Computed values

According to DFT-HSE06, BiCdInMg in Pmmm (uniaxial strain ∥ [001]: -1.6%) has a calculated band gap of 0.0 eV.
According to DD-PBE0, Li2LaYSe4 in P2/m has a calculated band gap of 2.6 eV.
At the DFT-HSE06 level, Al₃BiIn₄P₆ in Cm shows a calculated band gap of 1.2 eV.
According to DFT-HSE06, Pb2MgSnSe4 in P2/m has a calculated band gap of 0.1 eV.
At the LAK level, CGa₂NV₄ in P3̄m1 shows a calculated band gap of 0.0 eV.
According to DFT (LDA), ordered Sc₀.₅Ga₀.₅N in P2/m ((100) biaxial strain, ε = +2.4%) has a calculated band gap of 1.1 eV.
At the DFT-HSE06 level, B₄Ga₃P₇ in I4̄m2 (P = 6 GPa) shows a calculated band gap of 1.0 eV.
At the DFT-HSE06 level, methane (CH₄) in C2/c (P = 8 GPa) shows a calculated band gap of 9.8 eV.
According to DFT-HSE06, Al₂BaSe₄ in I4/m has a calculated band gap of 3.7 eV.
At the TASK level, HfPtS₄ in P3̄m1 ((0001) plane strained biaxially by +2%, remaining dimensions unchanged) shows a calculated band gap of 1.6 eV.
At the revTPSS level, ordered Ti₀.₅Zr₀.₅Ni in Amm2 shows a calculated band gap of 0.0 eV.
According to DFT-HSE06, Ag₂FrRbTe₂ in P3̄m1 (+1.12% [112̄0]/[11̄00] shear strain) has a calculated band gap of 1.2 eV.
At the DFT-HSE06 level, hexagonal WSi2 in P6222 shows a calculated band gap of 0.4 eV. In experiments on WSi2 (hexagonal, P6222), the band gap is 0.4 eV (film, thermal gap from intrinsic region above 800 K, metastable phase, sheet resistivity vs temperature).
According to DFT-HSE06, CoCuMo in P4/nmm has a calculated band gap of 0.0 eV.
At the DFT-HSE06 level, Al₂CuHf in C2/m shows a calculated band gap of 0.0 eV.
According to DFT-HSE06, ordered In₀.₅Al₀.₅Pb in P4/mmm (remark: doubtful: it relaxed to a cell whose proportions differ from the given one's by over 8%) has a calculated band gap of 0.0 eV.
According to DFT-HSE06, ZrZn2Si in P4/mmm has a calculated band gap of 0.0 eV.
At the evGW@r2SCAN level, AlHfLiPt in F4̄3m shows a calculated band gap of 1.9 eV.
According to r2SCAN+D4, Se₂Te in C2/m (uniaxial strain ∥ [001]: +1%) has a calculated band gap of 0.4 eV.
According to DFT-r2SCAN, ordered CdS₀.₂Te₀.₄Se₀.₄ in P1 has a calculated band gap of 1.1 eV.
According to r2SCAN+D3(BJ), Be4SeS3 in I4mm has a calculated band gap of 3.6 eV.
At the r2SCAN+D3(BJ) level, MgLa2SiO6 in R-3 shows a calculated band gap of 4.4 eV.
According to DFT-HSE06, Li₃SbSe₄ in I4̄2m has a calculated band gap of 2.4 eV.
At the B1WC level, Be₃S₅SeZn₃ in P3m1 ((0001) biaxial strain, ε = -2%) shows a calculated band gap of 2.8 eV.